Simulation summary

Re3Ru (space group Imm2, No. 44) was studied in PBEsol, where its E_form equals -0.06 eV/atom.

Within TASK, Te_Se in Bi3SeS3 (space group P2_1/m, No. 11) (1 in 4) is found to have a density of states within about 0.4 eV of the Fermi energy of 0.199 states/eV per atom.

Neutral Va_Te in BaIn2Te4 (space group I422, No. 97) (28-atom cell) was studied in TM, where its calculated largest energy gap near the Fermi level equals 1.026 eV and its calculated highest occupied to lowest unoccupied eigenvalue gap equals 1.026 eV.

Within r2SCAN, the (001) facet of A15 Fe (space group Pm-3n, No. 223) (7.2 Å film) is found to have a nearest-neighbor distance averaged over all atoms of 2.327 angstrom, a slab thickness d between the centres of the outermost atoms of 6.898 angstrom and a closest atom–atom distance of 2.262 angstrom.

A 2D slab of MoSeTe (space group Pnnm, No. 58) (1 layer) was studied in OFR2 (remark: doubtful: it includes the strain energy of another functional's geometry), where its E_form equals -0.48 eV/atom.

Within PET-MAD-S 1.6 (machine-learned potential), Al_In (next to 2 Ir) in BaIrIn4 (space group Pmma, No. 51) (1 in 16) is found to have a ΔE_sub of -0.46 eV.

The (11-20) facet of NdAlH6 (space group R-3m, No. 166) (6.3 Å film) was studied in PBEsol, where its net spin moment equals 0.38 μB/atom.

Neutral Va_Mo in MoNi9Ga2 (space group P4/mmm, No. 123) (48-atom cell) was studied in r2SCAN, where its average outward displacement of the defect's nearest neighbors equals -0.033 angstrom and its largest host-atom relaxation distance equals 0.063 angstrom.

Sr6Se2TeS3 (space group Cm, No. 8) was studied in DD-PBE0, where its calculated energy band gap equals 3.11 eV.

Within TM, Na substituting for Zr in Ti4Zr2C5 (space group C2/m) (1 in 6) is found to have a density of states within about 0.4 eV of the Fermi energy of 0.377 states/eV per atom.

Within r2SCAN+rVV10, Hf4AlP (space group P4/mcc) is found to have a density of states within about 0.4 eV of the Fermi energy of 0.543 states/eV per atom.

Within HSE06, the (010) surface of PtNi2Cu3 (space group Cm) (7.8 Å film) is found to have a net spin moment of 0.32 μB/atom.

The (10-11) facet of CoNi (space group P-3m1, No. 164) (4.1 Å film) was studied in PET-OMat-S (machine-learned potential), where its surface energy γ equals 2.59 J/m².

The (100) facet of ZrTa2WC4 (space group I-4m2, No. 119) (8.9 Å film) was studied in PBEsol, where its density of states within about 0.2 eV of the Fermi energy equals 0.413 states/eV per atom.

Within r2SCAN-L, Hg_Al (next to 2 P and 2 Sb) in Al3P2Sb (space group I-4m2, No. 119) (1 in 15) (remark: doubtful: it includes the strain energy of another functional's geometry) is found to have a ΔE_sub of 1.72 eV.

Within HSE06, BaSrAgSb (space group F-43m, No. 216) is found to have a calculated energy band gap of 0.43 eV.